At the DFT-r2SCAN level, an O atom (bonded to 2 In and 2 Zn; 2.70 Å from the defect) at interstitial H (charge -1; as H on metal; nearest metals In at 1.8 Å, In at 1.9 Å, Zn at 2.7 Å, Zn at 3.4 Å and In at 3.4 Å) in a-InGaZnO (In:Ga:Zn = 5:1:3) (remark: not checked against measurements; a learned potential made the glass; usually not the lowest form at this charge; includes a lasting rearrangement of the glass; without the cell's charged background, about 0.2 eV higher per unit of positive charge; with the core hole its sign may differ) shows an initial-state chemical shift of the O 1s binding energy from its mean in the defect-free film of 0.20 eV and an initial-state chemical shift of the O 1s XPS binding energy from the same atom's defect-free value of -0.09 eV. At the DFT-r2SCAN level, an O atom (bonded to 2 Ga and 1 Zn; 2.68 Å from the defect) at an O vacancy holding one H (charge -1; as H on metal; the missing O was bonded to 3 Ga; nearest metals Ga at 1.5 Å, Ga at 2.0 Å, Zn at 2.7 Å, Ga at 2.8 Å and Zn at 3.4 Å) in amorphous gallium-zinc oxide (2:1 Ga:Zn) (remark: not checked against measurements; a learned potential made the glass; metals trap two of the electrons; without the cell's charged background, about 0.2 eV higher per unit of positive charge; with the core hole its sign may differ) shows an initial-state chemical shift of the O 1s binding energy from its mean in the defect-free film of -0.35 eV and an initial-state chemical shift of the O 1s XPS binding energy from the same atom's defect-free value of 0.03 eV. According to DFT-r2SCAN, an O atom (bonded to 4 In; 3.52 Å from the defect) at an O vacancy (charge +2; the missing O was bonded to 1 In and 2 Ga; nearest metals Ga at 2.1 Å, Ga at 2.4 Å, Ga at 2.8 Å, In at 3.2 Å and Ga at 3.4 Å) in amorphous indium-gallium oxide (1:2 In:Ga) (remark: not checked against measurements; a learned potential made the glass; includes a lasting rearrangement of the glass; without the cell's charged background, about 0.2 eV higher per unit of positive charge; with the core hole its sign may differ) has an initial-state chemical shift of the O 1s binding energy from its mean in the defect-free film of -0.19 eV and an initial-state chemical shift of the O 1s XPS binding energy from the same atom's defect-free value of 0.32 eV. According to DFT-r2SCAN, an O atom (bonded to 4 In; 2.92 Å from the defect) at interstitial H (charge -1; as a hydroxyl; nearest metals In at 2.4 Å, In at 2.5 Å, In at 2.7 Å, In at 2.9 Å and In at 2.9 Å) in In₂O₃ with an amorphous structure (remark: not checked against measurements; a learned potential made the glass; it may ionize in a larger cell; metals trap two of the electrons, and in HSE06 such forms are almost never as stable as charge +1; includes a lasting rearrangement of the glass; without the cell's charged background, about 0.2 eV higher per unit of positive charge; with the core hole its sign may differ) has an initial-state chemical shift of the O 1s binding energy from its mean in the defect-free film of 0.47 eV and an initial-state chemical shift of the O 1s XPS binding energy from the same atom's defect-free value of -0.05 eV. According to DFT-r2SCAN, an O atom (bonded to 1 In and 2 Ga; 3.44 Å from the defect) at interstitial H (charge -1; as a hydroxyl; nearest metals Ga at 2.5 Å, Ga at 2.7 Å, In at 2.7 Å, In at 2.7 Å and Zn at 2.8 Å) in amorphous In-Ga-Zn oxide (In:Ga:Zn = 1:4:1) (remark: not checked against measurements; a learned potential made the glass; metals trap two of the electrons, and in HSE06 such forms are almost never as stable as charge +1; includes a lasting rearrangement of the glass; without the cell's charged background, about 0.2 eV higher per unit of positive charge; with the core hole its sign may differ) has an initial-state chemical shift of the O 1s binding energy from its mean in the defect-free film of 0.33 eV and an initial-state chemical shift of the O 1s XPS binding energy from the same atom's defect-free value of -0.55 eV. At the DFT-r2SCAN level, an O atom (bonded to 4 Zn; 3.04 Å from the defect) at an O vacancy holding one H (charge -1; as H on metal; the missing O was bonded to 4 Zn; nearest metals Zn at 1.6 Å, Zn at 1.7 Å, Zn at 1.7 Å, Zn at 2.2 Å and Zn at 3.5 Å) in amorphous gallium-zinc oxide (1:5 Ga:Zn) (remark: not checked against measurements; a learned potential made the glass; metals trap two of the electrons, and in HSE06 such forms are almost never as stable as charge +1; without the cell's charged background, about 0.2 eV higher per unit of positive charge; with the core hole its sign may differ) shows an initial-state chemical shift of the O 1s binding energy from its mean in the defect-free film of -0.15 eV and an initial-state chemical shift of the O 1s XPS binding energy from the same atom's defect-free value of 0.03 eV. According to DFT-r2SCAN, an O atom (bonded to 2 Ga and 1 Zn; 2.82 Å from the defect) at an O vacancy holding one H (charge -1; as H on metal; the missing O was bonded to 2 Ga and 1 Zn; nearest metals Ga at 1.2 Å, Ga at 1.7 Å, Zn at 2.7 Å, Ga at 3.5 Å and Zn at 3.6 Å) in amorphous gallium-zinc oxide (1:1 Ga:Zn) (remark: not checked against measurements; a learned potential made the glass; metals trap two of the electrons; without the cell's charged background, about 0.2 eV higher per unit of positive charge; with the core hole its sign may differ) has an initial-state chemical shift of the O 1s binding energy from its mean in the defect-free film of 0.50 eV and an initial-state chemical shift of the O 1s XPS binding energy from the same atom's defect-free value of 0.30 eV. According to DFT-r2SCAN, an O atom (bonded to 1 Ga and 3 Zn; 2.91 Å from the defect) at interstitial H (charge -1; as H on metal; nearest metals Zn at 1.6 Å, Zn at 1.7 Å, Zn at 2.9 Å, Zn at 3.1 Å and Zn at 3.2 Å) in a-InGaZnO (In:Ga:Zn = 1:3:6) (remark: not checked against measurements; a learned potential made the glass; usually not the lowest form at this charge; includes a lasting rearrangement of the glass; without the cell's charged background, about 0.2 eV higher per unit of positive charge; with the core hole its sign may differ) has an initial-state chemical shift of the O 1s binding energy from its mean in the defect-free film of 0.77 eV and an initial-state chemical shift of the O 1s XPS binding energy from the same atom's defect-free value of 0.09 eV. At the DFT-r2SCAN level, an O atom (bonded to 4 Zn; 3.02 Å from the defect) at an O vacancy (charge 0; the missing O was bonded to 4 Zn; nearest metals Zn at 1.6 Å, Zn at 1.7 Å, Zn at 1.8 Å, Zn at 2.5 Å and In at 3.0 Å) in amorphous indium-zinc oxide (1:5 In:Zn) (remark: not checked against measurements; a learned potential made the glass; it may ionize in a larger cell; with the core hole its sign may differ) shows an initial-state chemical shift of the O 1s binding energy from its mean in the defect-free film of 0.07 eV and an initial-state chemical shift of the O 1s XPS binding energy from the same atom's defect-free value of 0.00 eV. According to DFT-r2SCAN, an O atom (bonded to 1 In and 2 Ga; 3.35 Å from the defect) at an O vacancy (charge +2; the missing O was bonded to 1 In, 1 Ga and 1 Zn; nearest metals In at 2.1 Å, Ga at 2.4 Å, Zn at 2.7 Å, Ga at 3.6 Å and Ga at 3.7 Å) in amorphous InGaZnO4 (cooled at 3 K/ps) (remark: not checked against measurements; a learned potential made the glass; includes a lasting rearrangement of the glass; without the cell's charged background, about 0.2 eV higher per unit of positive charge; with the core hole its sign may differ) has an initial-state chemical shift of the O 1s binding energy from its mean in the defect-free film of 1.08 eV and an initial-state chemical shift of the O 1s XPS binding energy from the same atom's defect-free value of 0.62 eV. At the DFT-r2SCAN level, an O atom (bonded to 3 In and 1 Zn; 2.78 Å from the defect) at an O vacancy (charge +2; the missing O was bonded to 2 In, 1 Ga and 1 Zn; nearest metals In at 2.1 Å, Ga at 2.4 Å, In at 2.7 Å, Zn at 2.7 Å and In at 3.5 Å) in a-InGaZnO (In:Ga:Zn = 2:1:1) (remark: not checked against measurements; a learned potential made the glass; without the cell's charged background, about 0.2 eV higher per unit of positive charge; with the core hole its sign may differ) shows an initial-state chemical shift of the O 1s binding energy from its mean in the defect-free film of 0.60 eV and an initial-state chemical shift of the O 1s XPS binding energy from the same atom's defect-free value of 0.09 eV. According to DFT-r2SCAN, an O atom (neighbours In at 2.04 Å (which has 5 O), In at 2.07 Å (5 O), In at 2.10 Å (5 O); 2.58 Å from the defect) at an O vacancy (charge +2; the missing O was bonded to 3 In and 1 Ga; nearest metals In at 2.4 Å, In at 2.5 Å, Ga at 2.7 Å, In at 2.7 Å and Ga at 3.2 Å) in amorphous indium-gallium oxide (1:1 In:Ga) (remark: not checked against measurements; a learned potential made the glass; the structure isn't a minimum in HSE06; without the cell's charged background, about 0.2 eV higher per unit of positive charge; with the core hole its sign may differ) has an initial-state chemical shift of the O 1s binding energy from its mean in the defect-free film of -0.07 eV and an initial-state chemical shift of the O 1s XPS binding energy from the same atom's defect-free value of 0.65 eV.